formula, space group, case, theory, remark, result
B2 RuAl, Pm-3m, Cd on Ru's site, DFT-PBEsol, not checked against measurements, relaxation volume 6.0 Å³; slope of the formation energy with tensile biaxial strain in the (001) plane -87 meV/%; slope of the formation energy with tensile strain under uniaxial stress along [100] -29 meV/%
gaseous MoO(OMe), -, name: methoxooxomolybdenum, PBE0-D3(BJ)//ωB97X-D3(BJ), "the doublet is spin-contaminated, so the true gap may differ much", electronic energy of the doublet relative to the quartet 0.60 eV
the aqueous cleavage of the Ge-S bond of Ge(OH)3-SGeH3 (a cluster model of sulfur-passivated germanium) by water, -, "3 further explicit waters, in pure water, associative path", ωB97M-V/SMD//B3LYP-D4, this method missed its lab check; the change with temperature is unreliable, "Gibbs energy barrier at 80 °C (largest rise from the reactants or any minimum reached first) 101.4 kJ/mol; log10 of the Eyring rate per bond in s⁻¹ (80 °C, in pure water) -2.1; Gibbs energy barrier at 160 °C (largest rise from the reactants or any minimum reached first) 117.8 kJ/mol; log10 of the Eyring rate per bond in s⁻¹ (160 °C, in pure water) -1.3"
Ag in place of one Si atom 0.4 Å below the Si-terminated NbSi2(10-12) surface, -, -, r2SCAN+rVV10 on rescaled rev-vdW-DF2 geometries, the same calculation in rev-vdW-DF2 missed its lab check on pure metals, "substitution energy (Ag taken from solid Ag, Si returned to solid Si) 1.30 eV; segregation energy (from the like site 4.1 Å deep, negative if this site is favored) -1.31 eV"
the sublimation Al2(NEt2)2H4(s) → Al2(NEt2)2H4(g), -, "molecular crystal, space group P21/c, 2 formula units per primitive cell", rev-vdW-DF2, this method missed its lab check on differences between like compounds; this functional's sublimation energies depend on the pseudopotentials, static sublimation energy (no vibrations) 97.4 kJ/mol; sublimation enthalpy at 298 K 93.5 kJ/mol; energy to separate the crystal into unrelaxed molecules 98.9 kJ/mol; energy change of a free molecule on relaxing from its shape in the crystal -1.5 kJ/mol
a shorted capacitor of wurtzite ZnO (0001) between Pt(111) electrodes, -, "8 cation planes thick, fcc Pt strained to fit the film, abrupt single-domain model", LDA on r2SCAN+rVV10 geometries, "the same calculation in r2SCAN+rVV10 missed its lab check; carriers spilled into the film in r2SCAN+rVV10, so barriers and fields reflect a pinned band edge, not the interface; includes any change in the interface's bonding", change in the electron barrier on polarization switching (pointing away from the electrode minus toward it) -0.58 eV
O-site N dopant in low-density a-InGaZnO4 (5.24 g/cc), -, "original O-site coordination: 1 Ga + 2 In at 1.82, 2.15 and 2.19 Å, respectively", DFT-r2SCAN, "a learned potential made the glass; not checked against measurements, and a related check on crystals missed; one site in one model", transition level above valence band (+1/-1) 0.64 eV
"HfO2:Sm (Pca2₁, 18.8% cation-site substitution, 4.69% of O sites vacant for charge balance)", -, "mechanically free, single Hf26Sm6O61 SQS, monodomain, long axis as 1, polarization as 3, sign of P taken from the fluorite reference", DFT (LDA), not checked against measurements; the polar phase is strongly distorted, elastic constant C44 79 GPa; elastic constant C55 70 GPa; elastic constant C66 84 GPa
splitting of adsorbed SiH4 into adsorbed SiH3 and one hydrogen adatom on the silicon-terminated (10-11) plane of hexagonal MoSi2, -, -, RPBE//rev-vdW-DF2, "the saddle is mainly another motion than the bond's breaking; the reactant is unbound in this method, so this means little", activation barrier from the adsorbed reactant 0.38 eV
gas-phase dissociative ionization e⁻ + SeH(vinyl) → SeH⁺ + C2H3 + 2 e⁻, -, -, PBE0-D3(BJ)//ωB97X-D3(BJ), not checked against measurements, thermochemical threshold energy at 0 K 12.88 eV
"amorphous SiO2 dried to 1.4 free OH per nm², with strained Si atoms exposed", -, "reaction aniline → NHPh* + H* (by N-H scission, opening one of the surface's Si-O bonds), 1.45 nm² slab cell, gas phase at 10 Pa", transition-state theory on ωB97M-V//r2SCAN+rVV10, r2SCAN+rVV10 missed its lab check on sticking probabilities; one patch of a glass that a learned potential made; the slab has a lower form, "Arrhenius activation energy of the reaction from the adsorbed state (250 °C) 0.68 eV; log10 of the rate constant of the reaction from the adsorbed state in s⁻¹ (250 °C) 6.5; log10 of the reverse rate constant in s⁻¹ (250 °C) 4.1; log10 of the forward rate per site in s⁻¹, ignoring the reverse reaction (250 °C) 4.4"
nickel monoaluminide (NiAl), "Pm-3m, cubic", "freestanding 1.21-nm-thick (110)-oriented thin film, slab of 6 atomic layers, ordered F adlayer (8.6 atoms/nm²) on the top surface, 300 K, transport along [1-10]", RPBE on rescaled r2SCAN geometries, not checked against measurements, ballistic conductance per width (Fermi level shifted by -0.2 eV) 12.7 G₀/nm; ballistic conductance per width (Fermi level shifted by -0.1 eV) 13.8 G₀/nm; ballistic conductance per width (Fermi level shifted by +0.1 eV) 12.7 G₀/nm; ballistic conductance per width (Fermi level shifted by +0.2 eV) 11.6 G₀/nm
single gas-phase pair of neutral C and Cs atoms, -, "μ < 0 if Cs is δ−, lowest-energy electronic solution found", scalar-relativistic r2SCAN, -, dipole moment (0.45 Å apart) 2.81 D; dipole moment (0.5 Å apart) 3.17 D; dipole moment (0.6 Å apart) 0.36 D; dipole moment (0.7 Å apart) -2.02 D; dipole moment (0.8 Å apart) -1.06 D; dipole moment (0.9 Å apart) -0.68 D
"p(2×2)-O/Ir(111) (0.25 ML, fcc hollow)", -, "Co atom (bonded to H, 5 C and Co) of intact adsorbed dicobalt hexacarbonyl tert-butylacetylene, surface coverage 0.98 nm⁻²", r2SCAN on r2SCAN+rVV10 geometries, "at best metastable, as a reacted form is lower", "Bader charge of Co (ground state) 0.57 e; Bader charge of Co (with the core hole, counting its charge) 0.41 e; adsorbate's gain of Bader electrons with the core hole (which overstates the charge transfer) 0.91"
"oxygen vacancy with incorporated sulfur near the interface of amorphous SiO2 on amorphous InGaZnO4, model 2", -, "depth in a-SiO2 = 0.4 Å, relative to interface 1", DFT-HSE06, one site in one model; includes a wider rearrangement of the stack; this method missed its lab check, transition level above valence band of amorphous InGaZnO4 (+3/0) 1.13 eV; transition level above valence band of amorphous InGaZnO4 (+2/0) 1.11 eV
an NbOI2-type monolayer of NbOBr2, -, "at +1% biaxial strain, relaxed from a polar start", r2SCAN+rVV10, not checked against measurements, lattice constant along the metal-oxygen chain axis 3.908 Å; lattice constant along the halogen-bridged axis 7.069 Å; thickness between its outer atomic planes 4.19 Å; metal dimerization (long minus short metal-metal distance across the halogen bridges) 1.023 Å; in-plane 2D polarization 161 pC/m; effective charge of a metal atom over its polar displacement 9.4 e
interstitially incorporated H close to where the HfO2/SiO2 stack meets a strained Si0.75Ge0.25(001) layer pseudomorphic to Si, -, "depth 6.6 Å in Si0.75Ge0.25 from interface 4 between its lower (001) face and SiO2, coordinated by 2 Si at q = +1, by 1 Si at q = -1", DFT-HSE06, one site in one model; this method missed its lab check; includes rebonding, mass-weighted displacement ΔQ between the charge states (+1/-1) 5.9 amu^½ Å
non-crystalline Si2N2O, -, "reaction Si-N + HBr → Si-Br + H-N of one molecule with one Si-N bond, one typical site, r(Si–N) = 1.75 Å, CN of attacked Si = 2 O + 2 N, CN of leaving N = 3 Si, θ(Si–N–Si) = 131°, 132° from the reacting bond", PBE0-D3(BJ) on r2SCAN+rVV10 geometries, the same calculation in r2SCAN+rVV10 missed its lab check on reaction energies; a learned potential made the glass, "reaction energy (from the free gas and the empty glass, negative if favourable) 1.55 eV"
an isolated pair of neutral P and Hg atoms, -, "lowest electronic state found, positive if the Hg end is positive", scalar-relativistic r2SCAN, -, dipole moment (2 Å apart) 2.78 D; dipole moment (2.2 Å apart) 0.15 D; dipole moment (2.4 Å apart) 0.28 D; dipole moment (2.6 Å apart) 0.36 D
amorphous In2O3, -, "H atom (neighbours In at 1.91 Å (which has 5 O), In at 2.06 Å (5 O), In at 2.36 Å (5 O); nearest O at 2.76 and 2.78 Å) at an O vacancy holding one H (charge +1; as H on metal; the missing O was bonded to 4 In; nearest metals In at 1.9 Å, In at 2.2 Å, In at 2.3 Å, In at 2.5 Å and In at 3.7 Å)", HSE06 on r2SCAN geometries, "such values missed their lab check, which had only other elements; a learned potential made the glass", quadrupole coupling C_Q of ²H 0.052 MHz; field-gradient asymmetry η 0.22
the gas-phase dissociative electron attachment e⁻ + Co(CO)2(NO)(PH3) → Co(CO)(NO)(PH3)⁻ + CO, -, -, B2GP-PLYP-D3(BJ)//ωB97X-D3(BJ), not checked against measurements, thermochemical threshold energy at 0 K 0.66 eV
reaction Ti(CH3CH(CH3)O)3(NH2)* → Ti(CH3CH(CH3)O)3* + NH2* on N/Ti-terminated TiN(100), -, -, rev-vdW-DF2, this method missed its lab check, activation barrier from the adsorbed reactant 1.67 eV
amorphous In-Ga oxide (In:Ga = 1:1), -, "Ga atom (bonded to 4 O; 3.50 Å from the defect) at an O vacancy holding one H (charge -1; as H on metal; the missing O was bonded to 1 In and 2 Ga; nearest metals Ga at 1.9 Å, Ga at 2.1 Å, In at 2.2 Å, In at 3.5 Å and Ga at 3.7 Å)", LAK on r2SCAN geometries, "such values missed their lab check; a learned potential made the glass; metals trap two of the electrons, and in HSE06 such forms are almost never as stable as charge +1", quadrupole coupling C_Q of ⁷¹Ga 24.2 MHz
gas-phase dissociation Ti(iPr)Cl3⁻ → TiCl3⁻ + iPr, -, -, ωB97M-V//ωB97X-D3(BJ), not checked against measurements, dissociation energy at 0 K 2.07 eV